DFT-LDA predicts that C4H3BrN2 [P21/c] has a hole effective mass mh* harmonically averaged over directions of 1.698 m_e.
rev-vdW-DF2 gives W3MoSe6Te2 [Pmm2, no. 25] (sheared by +6.75% between the [010] and [001] axes) (remark: doubtful) a hole effective mass mh* harmonically averaged over directions of 1.110 m_e.
DFT (r2SCAN) gives Li2MgZnN2 [R3m, no. 160] a hole effective mass mh* harmonically averaged over directions of 0.528 m_e.
DFT (PBEsol) predicts that Cu6TaVTe8 [P-4m2, no. 115] ((110) in-plane biaxial strain of +3%, no out-of-plane cell relaxation) has a hole effective mass mh* harmonically averaged over directions of 0.409 m_e, an energy difference ΔE with respect to the unstrained lattice of 10.66 meV/atom and an average in-plane normal stress (+ tensile, − compressive) of 2.210 GPa.
DFT (r2SCAN) predicts that Na2ThP2 [P-3m1, no. 164] (remark: doubtful) has a hole effective mass mh* harmonically averaged over directions of 1.165 m_e.
DFT (r2SCAN) predicts that Cd2ZnS2Se [Cmc21, no. 36] has a hole effective mass mh* harmonically averaged over directions of 0.355 m_e.
SCC-DFTB+LJ (tight binding) gives C10H18 [P21/c, no. 14] (at a pressure of 0.5 GPa) (remark: doubtful) a hole effective mass mh* harmonically averaged over directions of 5.351 m_e.
DFT (PBEsol) gives LiHTe [Pmc21, no. 26] a hole effective mass mh* harmonically averaged over directions of 0.570 m_e.
DFT (PBEsol) predicts that YbIn2O4 [C2/m, no. 12] (sheared by +1.5% between the [0001] and [1-100] axes) (remark: doubtful: it relaxed to a cell whose proportions differ from the given one's by over 8%; 4f levels left out) has a hole effective mass mh* harmonically averaged over directions of 1.580 m_e, an energy difference ΔE with respect to the unstrained lattice of 0.346 meV/atom and a shearing stress of 0.490 GPa.
DFT (r2SCAN) predicts that Na2BeSnP2 [P3m1, no. 156] has a hole effective mass mh* harmonically averaged over directions of 0.307 m_e, a shear modulus (VRH average) of 20.32 GPa, a Young's modulus (Voigt–Reuss–Hill average) of 52.73 GPa, a single-crystal elastic constant C11 of 127.3 GPa and a single-crystal elastic constant C12 of 27.65 GPa.
DFT-LDA predicts that CH3N3O2S [P-1] (remark: doubtful) has a hole effective mass mh* harmonically averaged over directions of 4.390 m_e.
PBEsol+D3 predicts that C4H5IN2O [P-1, no. 2] (at a pressure of 8 GPa) has a hole effective mass mh* harmonically averaged over directions of 2.598 m_e.